Relaxed structures from a DFT study of C on Ge's site at the perfect screw dislocation in Ge (Fd-3m)

They can include metastable forms and reference structures, such as a clean host or a free molecule. Learned potentials proposed many of the starting structures, and made any amorphous part.

The defect in the dipole's cell (CGe575), relaxed in r2SCAN:
576
Lattice="21.2816 -19.7002 2.0054 20.7081 19.7002 -2.014 0 0 16.0607" pbc="T T T"
Ge 30.177 10.24 -1.008
Ge 27.846 9.458 -0.784
Ge 13.863 6.915 -0.666
Ge 13.866 9.378 -0.733
Ge 25.531 6.182 -0.576
Ge 16.187 10.21 -0.587
Ge 23.178 10.282 -0.575
Ge 25.489 13.587 -0.612
Ge 18.554 6.14 -0.496
Ge 20.87 6.981 -0.488
Ge 20.858 9.442 -0.53
Ge 16.185 12.671 -0.549
Ge 23.168 12.745 -0.518
Ge 18.5 13.509 -0.472
Ge 18.588 3.68 -0.35
Ge 18.474 15.968 -0.33
Ge 20.779 16.822 -0.31
Ge 20.702 19.278 -0.051
Ge 14.189 -0.473 0.046
Ge 16.447 0.38 -0.038
Ge 40.79 0.403 0.006
Ge 5.831 0.473 0.086
Ge 30.33 0.379 0.333
Ge 25.759 -3.663 0.407
Ge 14.115 -2.939 0.374
Ge 5.71 2.924 0.374
Ge 36.017 3.564 0.418
Ge 28.08 -2.835 0.567
Ge 33.685 2.67 0.555
Ge 8.043 3.677 0.628
Ge 11.827 -6.3 0.747
Ge 11.835 -3.878 0.667
Ge 8.044 6.159 0.73
Ge 30.476 -6.939 0.861
Ge 31.357 6.949 0.87
Ge 31.36 9.415 0.947
Ge 10.359 9.433 1.003
Ge 9.474 -6.996 1.082
Ge 10.358 6.963 1.085
Ge 32.781 -6.121 1.22
Ge 29.02 3.781 1.24
Ge 29.014 6.217 1.182
Ge 12.693 10.211 1.229
Ge 32.776 -3.628 1.307
Ge 26.681 10.281 1.271
Ge 26.676 12.752 1.34
Ge 7.063 -2.776 1.438
Ge 12.75 2.802 1.4
Ge 15.048 6.111 1.389
Ge 24.363 7.004 1.442
Ge 17.361 9.404 1.436
Ge 24.353 9.466 1.413
Ge 15.069 3.648 1.544
Ge 22.045 6.167 1.526
Ge 17.369 6.943 1.485
Ge 19.679 10.242 1.478
Ge 19.668 12.702 1.528
Ge 15.014 13.482 1.451
Ge 21.982 13.545 1.515
Ge 4.748 -3.643 1.562
Ge 35.113 -2.935 1.617
Ge 26.725 2.903 1.566
Ge 10.751 -0.567 1.675
Ge 19.763 2.858 1.692
Ge 22.071 3.705 1.663
Ge 21.948 16.004 1.665
Ge 34.993 -0.488 1.928
Ge 26.717 0.441 1.869
Ge 17.543 -0.45 2.03
Ge 24.435 -0.397 1.965
Ge 2.279 0.438 1.99
Ge 12.968 0.372 1.961
Ge 19.847 0.402 1.971
Ge 37.303 0.372 2.007
Ge 6.968 -0.34 2.116
Ge 20.031 -16.841 2.281
Ge 22.337 -15.985 2.299
Ge 22.244 -3.696 2.3
Ge 17.596 -2.91 2.276
Ge 24.552 -2.843 2.343
Ge 22.319 -13.525 2.436
Ge 19.958 -7.004 2.44
Ge 22.274 -6.157 2.448
Ge 15.288 -3.756 2.383
Ge 37.252 2.819 2.367
Ge 4.538 3.741 2.389
Ge 17.636 -12.79 2.483
Ge 24.634 -12.682 2.511
Ge 17.64 -10.32 2.532
Ge 24.637 -10.22 2.545
Ge 19.961 -9.469 2.486
Ge 15.302 -6.216 2.525
Ge 15.311 -13.65 2.577
Ge 26.964 -6.915 2.62
Ge 10.624 -2.894 2.614
Ge 12.986 -9.507 2.736
Ge 26.954 -9.374 2.684
Ge 12.989 -7.053 2.741
Ge 29.333 -3.651 2.698
Ge 32.531 3.629 2.672
Ge 29.304 -6.121 2.815
Ge 9.196 3.01 2.762
Ge 32.542 6.1 2.809
Ge 9.098 0.599 3.048
Ge 30.129 0.576 2.969
Ge 30.179 10.255 3.011
Ge 33.977 -7.03 3.229
Ge 8.301 -6.135 3.16
Ge 30.187 2.989 3.21
Ge 11.545 6.121 3.165
Ge 8.313 -3.658 3.282
Ge 11.549 3.648 3.311
Ge 27.856 6.996 3.251
Ge 13.863 9.402 3.289
Ge 27.85 9.461 3.251
Ge 31.648 -2.882 3.365
Ge 25.53 6.19 3.444
Ge 13.87 6.936 3.355
Ge 16.189 10.213 3.43
Ge 23.174 10.275 3.437
Ge 25.484 13.574 3.39
Ge 18.546 6.132 3.516
Ge 20.864 6.974 3.523
Ge 20.854 9.436 3.483
Ge 16.182 12.673 3.471
Ge 23.165 12.736 3.494
Ge 18.496 13.514 3.546
Ge 36.291 -3.761 3.612
Ge 3.543 -2.838 3.631
Ge 16.26 2.825 3.613
Ge 25.551 3.731 3.568
Ge 38.593 -2.914 3.706
Ge 23.243 2.891 3.69
Ge 18.575 3.671 3.66
Ge 18.474 15.974 3.695
Ge 20.777 16.825 3.712
Ge 27.989 -0.348 3.867
Ge 38.53 -0.458 3.961
Ge 3.371 -0.393 3.988
Ge 21.021 -0.42 4.001
Ge 16.309 0.375 3.985
Ge 23.311 0.435 3.956
Ge 40.828 0.399 4.002
Ge 20.688 19.279 4.002
Ge 13.989 -0.487 4.096
Ge 33.979 0.361 4.054
Ge 5.63 0.459 4.067
Ge 23.515 -16.808 4.28
Ge 18.855 -16.03 4.324
Ge 18.767 -3.73 4.3
Ge 21.073 -2.876 4.274
Ge 31.766 -0.574 4.347
Ge 18.792 -6.191 4.44
Ge 25.752 -3.639 4.417
Ge 14.113 -2.938 4.388
Ge 5.707 2.923 4.393
Ge 36.064 3.639 4.437
Ge 18.831 -13.57 4.467
Ge 25.805 -13.501 4.521
Ge 21.147 -12.721 4.454
Ge 21.142 -10.26 4.496
Ge 23.461 -9.415 4.537
Ge 16.478 -7.032 4.519
Ge 23.458 -6.952 4.482
Ge 28.07 -2.781 4.539
Ge 14.161 -12.799 4.631
Ge 16.478 -9.495 4.555
Ge 25.777 -6.107 4.58
Ge 11.78 -3.691 4.643
Ge 33.748 2.792 4.58
Ge 28.126 -12.683 4.695
Ge 14.164 -10.34 4.695
Ge 28.129 -10.226 4.709
Ge 11.783 -6.172 4.748
Ge 7.987 3.861 4.685
Ge 7.998 6.281 4.763
Ge 30.469 -6.986 4.892
Ge 31.357 6.946 4.882
Ge 30.458 -9.445 4.964
Ge 10.363 9.43 5.026
Ge 31.358 9.413 4.959
Ge 9.468 -6.976 5.106
Ge 10.353 6.97 5.098
Ge 32.823 -6.297 5.233
Ge 29.035 6.159 5.224
Ge 32.832 -3.878 5.311
Ge 29.031 3.69 5.317
Ge 12.695 10.204 5.277
Ge 26.665 10.302 5.283
Ge 7.072 -2.817 5.421
Ge 12.76 2.766 5.449
Ge 15.044 6.105 5.41
Ge 24.347 9.467 5.428
Ge 26.661 12.761 5.358
Ge 22.037 6.17 5.538
Ge 17.369 6.936 5.503
Ge 24.354 7.006 5.457
Ge 17.361 9.4 5.454
Ge 19.681 10.241 5.494
Ge 19.672 12.704 5.543
Ge 15.014 13.483 5.476
Ge 21.989 13.548 5.529
Ge 4.754 -3.663 5.564
Ge 35.111 -2.945 5.618
Ge 26.709 2.915 5.587
Ge 15.076 3.632 5.568
Ge 9.064 0.553 5.694
Ge 19.756 2.86 5.702
Ge 22.063 3.71 5.673
Ge 21.959 16.01 5.68
Ge 26.817 0.463 5.872
Ge 17.542 -0.453 5.992
Ge 35.183 -0.484 5.972
Ge 6.847 -0.388 5.983
Ge 24.504 -0.388 5.984
Ge 19.828 0.403 5.954
Ge 37.438 0.369 6.033
Ge 12.852 0.328 6.127
Ge 2.28 0.435 6.062
Ge 20.04 -16.846 6.293
Ge 22.346 -15.995 6.312
Ge 22.251 -3.687 6.317
Ge 17.59 -2.91 6.282
Ge 22.324 -13.534 6.45
Ge 15.285 -3.76 6.401
Ge 24.561 -2.834 6.365
Ge 37.271 2.816 6.375
Ge 4.535 3.742 6.403
Ge 17.657 -12.758 6.5
Ge 24.639 -12.691 6.526
Ge 17.652 -10.297 6.549
Ge 19.97 -9.454 6.505
Ge 19.963 -6.993 6.459
Ge 15.303 -6.22 6.531
Ge 22.279 -6.148 6.466
Ge 15.34 -13.6 6.603
Ge 24.633 -10.231 6.559
Ge 26.952 -6.949 6.627
Ge 9.196 2.879 6.633
Ge 12.981 -9.501 6.721
Ge 26.957 -9.414 6.693
Ge 12.981 -7.039 6.706
Ge 29.271 -3.664 6.674
Ge 32.51 3.63 6.707
Ge 29.275 -6.133 6.821
Ge 10.627 -3.022 6.777
Ge 32.527 6.105 6.828
Ge 31.714 -0.623 6.946
Ge 30.176 10.247 7.025
Ge 10.723 -0.611 7.062
Ge 8.281 -6.131 7.185
Ge 31.621 -3.033 7.229
Ge 11.526 6.116 7.177
Ge 27.836 7.031 7.238
Ge 27.84 9.479 7.248
Ge 33.98 -7.045 7.299
Ge 8.275 -3.66 7.331
Ge 30.185 2.889 7.323
Ge 11.509 3.641 7.298
Ge 13.862 9.386 7.319
Ge 13.861 6.921 7.376
Ge 16.187 10.208 7.447
Ge 25.491 13.581 7.419
Ge 18.556 6.139 7.536
Ge 25.524 6.194 7.455
Ge 20.873 6.979 7.544
Ge 20.86 9.441 7.502
Ge 23.18 10.28 7.456
Ge 16.183 12.668 7.488
Ge 23.169 12.744 7.513
Ge 36.278 -3.76 7.622
Ge 3.564 -2.842 7.64
Ge 16.282 2.83 7.639
Ge 25.536 3.738 7.591
Ge 18.498 13.51 7.562
Ge 38.581 -2.912 7.729
Ge 23.229 2.893 7.7
Ge 18.591 3.679 7.682
Ge 18.472 15.97 7.707
Ge 20.777 16.823 7.724
Ge 33.833 0.302 7.918
Ge 23.277 0.436 7.941
Ge 38.52 -0.46 8.034
Ge 3.505 -0.393 8.018
Ge 20.98 -0.419 8
Ge 27.833 -0.393 7.991
Ge 16.454 0.382 7.993
Ge 40.801 0.401 8.048
Ge 20.689 19.279 8.001
Ge 14.193 -0.471 8.077
Ge 5.827 0.473 8.121
Ge 30.037 0.576 8.231
Ge 23.51 -16.806 8.308
Ge 18.866 -16.025 8.336
Ge 18.761 -3.723 8.313
Ge 21.067 -2.874 8.287
Ge 25.752 -3.659 8.431
Ge 14.117 -2.937 8.404
Ge 5.709 2.924 8.408
Ge 36.061 3.615 8.439
Ge 18.839 -13.566 8.48
Ge 25.806 -13.499 8.547
Ge 21.152 -12.721 8.466
Ge 21.145 -10.261 8.51
Ge 16.47 -7.029 8.537
Ge 23.455 -6.958 8.499
Ge 18.785 -6.185 8.456
Ge 14.149 -12.779 8.648
Ge 16.475 -9.491 8.573
Ge 23.461 -9.418 8.551
Ge 25.773 -6.121 8.592
Ge 28.067 -2.816 8.581
Ge 33.746 2.745 8.563
Ge 14.149 -10.31 8.709
Ge 11.837 -3.876 8.698
Ge 8.042 3.679 8.662
Ge 28.119 -12.662 8.762
Ge 28.124 -10.209 8.754
Ge 11.829 -6.297 8.778
Ge 8.043 6.16 8.764
Ge 30.46 -6.969 8.902
Ge 31.355 6.962 8.906
Ge 30.46 -9.434 8.98
Ge 10.357 9.437 9.043
Ge 31.362 9.424 8.98
Ge 9.475 -6.991 9.112
Ge 10.358 6.966 9.121
Ge 29 6.272 9.227
Ge 32.781 -6.186 9.25
Ge 32.774 -3.726 9.343
Ge 28.994 3.855 9.293
Ge 12.684 10.237 9.284
Ge 26.683 10.28 9.313
Ge 12.752 2.802 9.433
Ge 15.049 6.113 9.426
Ge 24.354 9.467 9.447
Ge 26.677 12.751 9.376
Ge 7.064 -2.777 9.47
Ge 17.371 6.943 9.518
Ge 24.364 7.005 9.48
Ge 17.362 9.404 9.47
Ge 19.681 10.242 9.51
Ge 15.008 13.489 9.482
Ge 21.983 13.544 9.546
Ge 4.75 -3.647 9.593
Ge 35.094 -2.94 9.626
Ge 26.713 2.921 9.592
Ge 15.071 3.649 9.578
Ge 22.047 6.166 9.56
Ge 19.669 12.702 9.56
Ge 10.754 -0.567 9.706
Ge 19.767 2.858 9.726
Ge 22.075 3.704 9.701
Ge 21.948 16.003 9.698
Ge 26.631 0.462 9.915
Ge 34.942 -0.496 9.971
Ge 24.378 -0.393 10.005
Ge 2.27 0.438 10.033
Ge 12.972 0.372 9.993
Ge 19.852 0.403 10.012
Ge 37.266 0.361 10.04
Ge 17.548 -0.449 10.066
Ge 6.97 -0.34 10.147
Ge 20.034 -16.842 10.315
Ge 22.339 -15.985 10.332
Ge 22.246 -3.693 10.33
Ge 17.599 -2.909 10.309
Ge 15.291 -3.754 10.414
Ge 24.55 -2.837 10.373
Ge 37.244 2.813 10.397
Ge 4.537 3.746 10.422
Ge 22.319 -13.525 10.469
Ge 17.654 -12.769 10.511
Ge 24.633 -12.682 10.543
Ge 19.968 -9.46 10.518
Ge 19.962 -6.998 10.472
Ge 22.276 -6.152 10.481
Ge 15.334 -13.615 10.604
Ge 17.65 -10.305 10.563
Ge 24.635 -10.221 10.576
Ge 26.96 -6.917 10.648
Ge 15.304 -6.213 10.556
Ge 10.626 -2.894 10.645
Ge 26.95 -9.374 10.715
Ge 29.325 -3.644 10.705
Ge 32.542 3.625 10.693
Ge 12.988 -9.501 10.768
Ge 12.991 -7.049 10.773
Ge 29.291 -6.111 10.841
Ge 30.148 0.56 10.807
Ge 9.197 3.011 10.793
Ge 32.548 6.094 10.832
Ge 30.181 10.255 11.047
Ge 9.1 0.6 11.077
Ge 8.302 -6.135 11.193
Ge 30.194 2.957 11.194
Ge 11.546 6.123 11.197
Ge 33.957 -6.995 11.303
Ge 8.315 -3.658 11.314
Ge 31.618 -2.807 11.295
Ge 11.55 3.649 11.342
Ge 27.86 6.994 11.312
Ge 13.86 9.412 11.327
Ge 27.852 9.46 11.299
Ge 13.869 6.943 11.39
Ge 25.486 13.573 11.424
Ge 18.548 6.131 11.549
Ge 25.533 6.19 11.483
Ge 20.856 9.435 11.515
Ge 16.188 10.22 11.461
Ge 23.175 10.273 11.471
Ge 16.178 12.68 11.501
Ge 23.166 12.735 11.525
Ge 36.274 -3.757 11.628
Ge 16.264 2.821 11.644
Ge 25.562 3.73 11.612
Ge 20.865 6.973 11.556
Ge 18.494 13.517 11.575
Ge 38.576 -2.908 11.736
Ge 3.544 -2.84 11.663
Ge 23.252 2.89 11.73
Ge 18.578 3.669 11.694
Ge 18.465 15.979 11.721
Ge 20.771 16.827 11.741
Ge 28.012 -0.309 11.83
Ge 38.467 -0.453 12.016
Ge 3.374 -0.394 12.021
Ge 16.311 0.373 12.018
Ge 23.318 0.435 12.021
Ge 40.786 0.399 12.049
Ge 20.682 19.282 12.028
Ge 13.991 -0.488 12.129
Ge 21.027 -0.417 12.052
Ge 33.789 0.295 12.077
Ge 5.632 0.461 12.099
Ge 23.513 -16.805 12.315
Ge 18.772 -3.728 12.333
Ge 21.079 -2.875 12.308
Ge 18.848 -16.033 12.355
Ge 25.774 -3.62 12.441
Ge 14.114 -2.938 12.419
Ge 31.536 -0.602 12.411
Ge 5.709 2.926 12.423
Ge 18.831 -13.57 12.498
Ge 21.147 -12.719 12.486
Ge 21.146 -10.256 12.529
Ge 23.468 -6.943 12.515
Ge 18.794 -6.188 12.473
Ge 28.088 -2.732 12.55
Ge 36.041 3.62 12.463
Ge 25.807 -13.495 12.554
Ge 16.481 -9.492 12.586
Ge 23.466 -9.407 12.569
Ge 16.48 -7.03 12.551
Ge 25.789 -6.088 12.61
Ge 33.73 2.747 12.6
Ge 14.164 -12.795 12.658
Ge 28.128 -12.671 12.728
Ge 14.167 -10.338 12.725
Ge 28.134 -10.21 12.74
Ge 11.78 -3.691 12.675
Ge 7.988 3.866 12.715
Ge 11.784 -6.172 12.781
Ge 8.001 6.287 12.792
Ge 30.474 -6.949 12.921
Ge 31.365 6.929 12.911
Ge 30.461 -9.416 12.997
Ge 31.36 9.4 12.99
Ge 9.469 -6.976 13.14
Ge 10.354 6.981 13.127
Ge 10.364 9.444 13.052
Ge 32.792 -6.165 13.296
Ge 29.061 6.097 13.265
Ge 12.688 10.238 13.305
Ge 26.666 10.302 13.323
Ge 32.769 -3.7 13.353
Ge 29.087 3.599 13.36
Ge 15.047 6.098 13.436
Ge 26.661 12.761 13.394
Ge 7.074 -2.818 13.451
Ge 12.761 2.764 13.478
Ge 17.369 6.938 13.533
Ge 24.355 7.004 13.493
Ge 17.361 9.402 13.481
Ge 24.348 9.465 13.462
Ge 19.681 10.242 13.523
Ge 15.011 13.495 13.504
Ge 4.755 -3.665 13.595
Ge 35.099 -2.941 13.637
Ge 26.739 2.899 13.624
Ge 15.077 3.627 13.596
Ge 22.038 6.169 13.573
Ge 19.672 12.704 13.57
Ge 21.989 13.548 13.558
Ge 9.066 0.553 13.721
Ge 19.759 2.859 13.736
Ge 22.067 3.709 13.709
Ge 21.958 16.011 13.706
Ge 26.917 0.451 13.913
Ge 17.543 -0.455 14.029
Ge 35.025 -0.5 14.007
Ge 6.851 -0.388 14.011
Ge 24.571 -0.385 14.033
Ge 19.829 0.402 13.996
Ge 2.277 0.438 14.089
Ge 37.315 0.358 14.091
Ge 12.85 0.327 14.157
Ge 20.029 -16.844 14.328
Ge 22.34 -15.991 14.345
Ge 22.263 -3.683 14.349
Ge 17.59 -2.912 14.314
Ge 15.284 -3.761 14.432
Ge 24.58 -2.834 14.396
Ge 37.242 2.806 14.41
Ge 4.537 3.746 14.432
Ge 22.328 -13.526 14.482
Ge 17.649 -12.766 14.53
Ge 19.969 -9.455 14.536
Ge 19.966 -6.992 14.491
Ge 22.284 -6.145 14.498
Ge 15.332 -13.615 14.629
Ge 24.646 -12.674 14.558
Ge 17.651 -10.302 14.58
Ge 24.65 -10.207 14.59
Ge 15.302 -6.222 14.563
Ge 26.98 -9.37 14.722
Ge 12.98 -7.044 14.738
Ge 26.996 -6.888 14.658
Ge 29.352 -3.511 14.701
Ge 9.197 2.879 14.66
Ge 32.534 3.611 14.727
Ge 12.981 -9.507 14.753
Ge 29.331 -6.025 14.848
Ge 10.626 -3.022 14.807
Ge 32.534 6.089 14.859
Ge 10.721 -0.611 15.091
Ge 8.28 -6.132 15.217
Ge 11.526 6.116 15.202
Ge 33.965 -6.998 15.325
Ge 31.667 -2.599 15.318
Ge 11.509 3.641 15.325
Ge 27.85 7.001 15.262
Ge 8.275 -3.661 15.362
Ge 30.275 2.745 15.38
Ge 36.27 -3.748 15.649
Ge 25.551 3.723 15.621
Ge 3.564 -2.841 15.667
Ge 16.281 2.828 15.668
Ge 23.24 2.889 15.732
Ge 38.575 -2.91 15.757
C 31.855 -0.681 15.79
Ge 38.504 -0.457 16.045
Ge 3.512 -0.391 16.04
Ge 21 -0.42 16.032
Ge 28.013 -0.416 16.045
Ge 33.624 0.164 16.018
Ge 23.309 0.431 15.973
Ge 23.51 -16.803 16.336
Ge 18.763 -3.724 16.344
Ge 21.071 -2.875 16.316
Ge 18.845 -16.034 16.37
Ge 18.829 -13.574 16.511
Ge 21.145 -12.725 16.497
Ge 21.144 -10.264 16.54
Ge 23.461 -6.958 16.528
Ge 18.785 -6.186 16.486
Ge 25.811 -13.493 16.576
Ge 16.473 -9.495 16.603
Ge 23.462 -9.418 16.581
Ge 16.469 -7.032 16.568
Ge 25.781 -6.12 16.624
Ge 14.15 -12.79 16.678
Ge 14.149 -10.318 16.74
Ge 28.123 -12.651 16.79
Ge 28.133 -10.193 16.781
Ge 30.467 -9.412 17.005
